Within DFT-r2SCAN, RbIBr (Cm) is found to have a θ_D^el of 80.82 K.

Within PET-OMAD-S (machine-learned potential), Sr2Pd2Ag (Immm) is found to have a G_H of 23.78 GPa, an aggregate Young's modulus Y (VRH) of 62.88 GPa, a Voigt-Reuss-Hill Poisson ratio ν_VRH of 0.322, a polycrystalline P-wave velocity of 3.598 km/s, an isotropic aggregate V_S of 1.843 km/s and a θ_D^el of 214.5 K.

Sr3Y2MoO9 (P-3m1) was studied in DFT-PBEsol, where its cell volume per atom equals 14.7 Å³/atom.

Mg3CoAu2 (P4/mmm) was studied in DFT-r2SCAN, where its E_form equals -0.28 eV/atom.